Computed values

We ran DFT-r2SCAN on the (111) surface of PuRh3 [Pm-3m] (11.4 Å film) and found that its nearest-neighbor distance averaged over all atoms is 2.742 Å, its slab thickness d between the centres of the outermost atoms is 9.516 Å and its smallest interatomic separation is 2.699 Å.